We ran r²SCAN molecular dynamics on the recoil ejection of Ru from the surface of initially bare Ru(0001), then modified (added O: 7.9 per nm²) (kick along the outward normal to the Ru atom, which has 9 Ru-Ru and 2 Ru-O bonds to the surface and lies 1.16 Å below the highest atom, 0.76 nm² cell at 0 K, one trajectory after a recoil of 11.2 eV) and found that its local magnetic moment in the atomic spheres of the Ru at 13.16 fs is 0.00 μB, its local magnetic moment in the atomic spheres of the Ru at 24.64 fs is 2.10 μB, its local magnetic moment in the atomic spheres of the Ru at 39.64 fs is 2.87 μB, its local magnetic moment in the atomic spheres of the Ru at 53.09 fs is 2.96 μB, its local magnetic moment in the atomic spheres of the Ru at 70.82 fs is 2.93 μB and its local magnetic moment in the atomic spheres of the Ru at 91.82 fs is 2.83 μB.